With HSE06, we obtain for InSnF3 (R-3) a calculated band gap of 2.72 eV.
Calculations on CrUO₉Se (P1̄) with HSE06 yield a calculated band gap of 3.58 eV.
Calculations on GaLiGe (P6₃mc) with PBE yield a calculated band gap of 0.00 eV.
With HSE06, we obtain for Be₂ZnO₃ (Cc) a calculated band gap of 5.56 eV.
Calculations on Zn₃Tl₂Se₂S₂ (P4̄m2) with r2SCAN+rVV10 yield a calculated band gap of 0.86 eV.
With r2SCAN+rVV10, we obtain for β-gallium sesquioxide a calculated band gap of 3.04 eV. Experimentally, Ga2O3 (C2/m) has a band gap of 4.9 eV (direct).
Calculations on Zn₅Cs₂O₆ (P4̄m2) with r2SCAN+rVV10 yield a calculated band gap of 1.74 eV.
With DD-r2SCANH, we obtain for potassium dihydrogen orthovanadate (KVO₂(OH)₂) (Fdd2) a calculated band gap of 7.84 eV.
Calculations on RhNi₃Cs₂As₄ (P4̄m2) with PBE yield a calculated band gap of 0.00 eV.
Calculations on YSrAsS (R3m) with HSE06 yield a calculated band gap of 1.10 eV.
With r2SCAN, we obtain for VO₄B (P3) a calculated band gap of 3.34 eV.
Calculations on TaRb₃S₄ (I4̄3m) with HSE06 yield a calculated band gap of 3.56 eV.
Calculations on Ru₂ThP₂ (I4/mmm) with r2SCAN yield a calculated band gap of 0.00 eV.
With r2SCAN+rVV10, we obtain for CuYSe₂ (P2/m) a calculated band gap of 0.96 eV.
With r2SCAN, we obtain for Ti3IrGa5 (P-62m) a calculated band gap of 0.00 eV.
Calculations on CaOHI (Pnma) with an optimally tuned hybrid with spin-orbit coupling yield a calculated band gap of 6.41 eV.
Calculations on HoTcSi (Pnma) with r2SCAN (remark: 4f levels left out) yield a calculated band gap of 0.00 eV.
Calculations on α-elemental boron with HSE06 yield a calculated band gap of 2.10 eV. Measurements on B (β (rhombohedral), R-3m) find a band gap of 1.6 eV.
With r2SCAN+rVV10, we obtain for Na2CaCl4 (Pbam) a calculated band gap of 5.89 eV.
With HSE06, we obtain for Zn₃Tl₂Se₄ (P4̄m2) a calculated band gap of 1.24 eV.
Calculations on WSc₆O₁₂ (R3̄) with HSE06 yield a calculated band gap of 4.68 eV.
With HSE06, we obtain for ScZnCsTe₃ (Cmcm) a calculated band gap of 1.73 eV.
Calculations on Zn2GaSe3Br (Pm) with HSE06 yield a calculated band gap of 2.41 eV.
Calculations on LiMgInF6 (P321) with r2SCAN+rVV10 yield a calculated band gap of 6.25 eV.